First-principles data

With r2SCAN+rVV10//rev-vdW-DF2, we obtain for the surface reaction MoOCl3_ads → MoOCl2_ads + Cl_ads on Mo(110) with 3.6 × 10¹⁴ cm⁻² of preadsorbed C2H5 (1.12 nm² of surface per periodic cell) (remark: the same calculation in rev-vdW-DF2 missed its lab check on clean surfaces' barriers; the layer rearranges into a higher form than its reference, and a lower one may exist; further bonds break past the saddle) a saddle-point energy with respect to the gaseous reactant of -4.57 eV and a change in apparent activation energy relative to the clean surface, both measured from the gas phase of 1.00 eV.
With rev-vdW-DF2, we obtain for the reaction CH3CH2I* → CH2CH2I* + H* on Ru(0001) precovered with 1.3 PhEt per nm² (1.59 nm² cell, PhEt: ethylbenzene) (remark: this method missed its lab check on clean surfaces' barriers; any barrier to entering the layer is left out; a reactant or product has no intact minimum; further bonds break past the saddle) a saddle-point energy with respect to the gaseous reactant of -1.10 eV.